{"formula": "Si", "case": "interstitial fluorine atom (Fᵢ), charge -1, Td symmetry, atom: the defect's F, with 10 Si as neighbours", "xc": "r2SCAN", "remark": "may depend on the cell's size and k-points", "largest eigenvalue of the on-site force-constant matrix (all other atoms held fixed) [eV/Å²]": 2.36, "middle eigenvalue of the on-site force-constant matrix with all other atoms held fixed [eV/Å²]": 2.31, "on-site IFC (softest axis, other atoms fixed) [eV/Å²]": 2.07}
{"formula": "4H-SiC", "case": "silicon monovacancy complexed with a nitrogen atom occupying a carbon lattice site (V_Si–N_C), 4H polytype, charge -3, Cs symmetry, atom: the defect's N, with 3 Si as neighbours", "xc": "r2SCAN", "largest eigenvalue of the on-site force-constant matrix (all other atoms held fixed) [eV/Å²]": 30.8, "middle eigenvalue of the on-site force-constant matrix with all other atoms held fixed [eV/Å²]": 30.2, "on-site IFC (softest axis, other atoms fixed) [eV/Å²]": 10.5}
{"formula": "monoclinic HfO₂", "sg": "P2₁/c, no. 14", "case": "nitrogen atom occupying an oxygen lattice site complexed with an aluminum atom occupying a hafnium lattice site (N_O–Al_Hf), charge +3, at a 3-fold site of O, C1 symmetry, atom: the defect's Al, with 4 O and 1 N as neighbours", "xc": "r2SCAN", "largest eigenvalue of the on-site force-constant matrix (all other atoms held fixed) [eV/Å²]": 29.3, "middle eigenvalue of the on-site force-constant matrix with all other atoms held fixed [eV/Å²]": 21.5, "on-site IFC (softest axis, other atoms fixed) [eV/Å²]": 15.7}
{"formula": "diamond (C)", "case": "carbon self-interstitial complexed with the carbon self-interstitial (Cᵢ–Cᵢ), charge +1, C2h symmetry, atom: the other of the defect's two C, with 3 C as neighbours", "xc": "r2SCAN", "remark": "the defect has a further local mode, which wasn't calculated", "largest eigenvalue of the on-site force-constant matrix (all other atoms held fixed) [eV/Å²]": 115.2, "middle eigenvalue of the on-site force-constant matrix with all other atoms held fixed [eV/Å²]": 81.1, "on-site IFC (softest axis, other atoms fixed) [eV/Å²]": 18.8}